Computed values

Formula, Case, Method, Remark, In 3d binding energy relative to the average for indium in the defect-free film [eV]
amorphous InGaZnO4 (a-InGaZnO4), "In atom (neighbours O at 2.03, 2.13, 2.17 and 2.21 Å; H at 1.78 Å; nearest metal Zn at 3.01 Å; 1.78 Å from the defect) at an O vacancy holding one H (charge +1; as H on metal; the missing O was bonded to 3 In; nearest metals In at 2.0 Å, In at 2.1 Å, In at 2.3 Å, Zn at 3.1 Å and In at 3.1 Å)", HSE06 ΔSCF on r²SCAN geometries, "not checked against measurements; a learned potential made the glass; without the cell's charged background, about 0.2 eV higher per unit of positive charge", 0.01